Calculated properties

Compound  Case  Theory  Remark  ΔBE(Ga 2p) relative to the Ga mean in the defect-free film [eV]
melt-quenched amorphous InGaZnO4 (quench rate 3 K/ps)  Ga atom (with a share of the trapped electrons; neighbours O at 1.84, 1.90 and 1.99 Å; nearest metal In at 2.53 Å; 2.38 Å from the defect) at interstitial H (charge -1; as a hydroxyl; nearest metals Ga at 2.4 Å, Ga at 2.4 Å, Zn at 2.5 Å, In at 3.1 Å and In at 3.2 Å)  HSE06 ΔSCF on r²SCAN geometries  not checked against measurements; a learned potential made the glass; metals trap two of the electrons, and in HSE06 such forms are almost never as stable as charge +1; includes a lasting rearrangement of the glass; without the cell's charged background, about 0.2 eV higher per unit of positive charge  -0.41
amorphous Ga2O3  Ga atom (neighbours O at 1.86, 1.88, 2.04 and 2.16 Å; H at 1.64 Å; nearest metal Ga at 3.08 Å; 1.64 Å from the defect) at an O vacancy holding two H (charge +2; as one H on metal and a hydroxyl; the missing O was bonded to 3 Ga; nearest metals Ga at 1.8 Å, Ga at 1.8 Å, Ga at 2.6 Å, Ga at 3.1 Å and Ga at 3.5 Å)  HSE06 ΔSCF on r²SCAN geometries  not checked against measurements; a learned potential made the glass; without the cell's charged background, about 0.2 eV higher per unit of positive charge  0.62